Ni3Ti2V [R-3m, no. 166], on the lattice of Zr2VNi3
functional: MVS
DOS near EF (about ±0.2 eV): 1.374 states/eV per atom

rock salt NiO
functional: LDA
remark: not the ground state
DOS near EF (about ±0.2 eV): 0.895 states/eV per atom
mean Fermi velocity ⟨vF⟩: 4.254 10⁵ m/s
largest single-site spin moment (m_max): 0.000 μB
measured: ordered moment 2 μB (rock salt, for Ni)